r2SCAN+rVV10 run on tantalum telluride TaTe3 in Cmcm finished: ΔH_f = -0.33 eV atom⁻¹
HISS run on GdInO3 in P63cm finished: band gap calculated with HISS = 4.18 eV, offset of the lowest direct gap above the band gap calculated with HISS = 0.29 eV
DFT-HSE06 run on half-Heusler TaRuSb finished: calculated lowest direct bandgap = 2.60 eV
Boltzmann equation in r2SCAN+rVV10 run on magnesium cadmium selenide Mg2CdSe3 in Cc finished: maximum-to-minimum directional phonon thermal conductivity ratio at 300 K from vdW-corrected r²SCAN = 1.16, lowest directional κ_L at 300 K (r2SCAN+vdW) = 4.95 W/m·K, mean phonon Γ/ω (r2SCAN+vdW, 300 K) = 1.0 %, mean κ_lat at T = 300 K obtained by solving the phonon Boltzmann equation with r2SCAN force constants = 5.30 W/m·K
DFT-r2SCAN run on half-Heusler MgPtSb (331) finished: surface energy σ = 0.99 J/m^2
r2SCAN+rVV10, from the Fermi surface run on Co-In compound CoIn4 in Im-3m finished: direction-averaged plasma frequency = 6.58 eV
DFT-r2SCAN run on CdAl4As4Se in Imm2 finished: calculated density = 4.18 g/cc, ΔE vs. competing phases = 13 meV per atom, cohesive energy per atom = 3.59 eV atom⁻¹
DFT-HSE06 run on tungsten oxide WO3 in Pbcm finished: calculated density = 6.94 g/cc; vs measured: WO3 (P21/c): density = 7.16 g/cm³